Calculated properties

monoclinic HfO2, sulfur–fluorine defect pair (S_O–F_i), charge state -1, at the O site coordinated by 3 Hf at 2.04–2.14 Å
functional: r²SCAN
remark: such values missed their lab check, which had only other elements; the frozen core may make Hf's shifts 10 to 20% too large
initial-state Hf 4f binding-energy shift from the perfect crystal (one atom 2.0 Å from the defect's centre): -0.34 eV
initial-state Hf 4f binding-energy shift from the perfect crystal (one atom 2.1 Å from the defect's centre): 0.18 eV
initial-state Hf 4f binding-energy shift from the perfect crystal (one atom 2.5 Å from the defect's centre): -0.18 eV
initial-state Hf 4f binding-energy shift from the perfect crystal (one atom 3.6 Å from the defect's centre): 0.13 eV
initial-state Hf 4f binding-energy shift from the perfect crystal (one atom 3.7 Å from the defect's centre): -0.12 eV

HfZrO4 (Pc, no. 7), native oxygen interstitial (O_i), -2 charge state, polar o-phase, Hf and Zr ordered on alternate (001) planes
functional: r²SCAN
remark: such values missed their lab check, which had only other elements; the frozen core may make Hf's shifts 10 to 20% too large
initial-state Hf 4f binding-energy shift from the perfect crystal (one atom 2.1 Å from the defect's centre): -0.48 eV
initial-state Hf 4f binding-energy shift from the perfect crystal (one atom 3.1 Å from the defect's centre): -0.18 eV